First-principles data

r²SCAN run on Sr4In2Au6Sn3Ge5 (Fmm2) finished: calculated Eg = 0.0 eV
HSE06+D3(BJ) run on Bi2PoSe2 (R3m), sheet, 2 layers finished: calculated Eg = 0.5 eV
GGA-PBEsol run on ordered Ti2MnRh2AuAl0.5Ga1.5 (No. 42) finished: calculated Eg = 0.0 eV
HISS run on CaRhSi(100) surface (No. 129), 4.1 Å thin film finished: calculated Eg = 0.0 eV
HSE06 run on hexagonal perovskite Ba5Ta4O15 finished: calculated Eg = 4.5 eV; vs experiment: optical gap 4.06 eV (undoped)
HSE06 run on ordered W0.5Mo0.5STe (No. 6), free-standing 2D crystal, 3-layer (remark: doubtful) finished: calculated Eg = 0.4 eV
HSE06+D3(BJ) run on BiTeSe4 (No. 2), free-standing 2D crystal, 2-layer finished: calculated Eg = 0.0 eV
r²SCAN run on Ca2MgAsSb(100) surface (No. 36), 8.8 Å thin film finished: calculated Eg = 1.1 eV
HISS run on KGeF2Cl(010) surface (No. 11), 11.7 Å thin film finished: calculated Eg = 5.2 eV
HSE06 run on Nb4W3, slab model of the (0001) surface, ~13 Å thick ({111} of the parent cubic lattice) finished: calculated Eg = 0.0 eV
HSE06 run on CaPbMoO5 (No. 44) finished: calculated Eg = 3.4 eV
r²SCAN+rVV10 run on Mo7WCr (Fmm2) finished: calculated Eg = 0.0 eV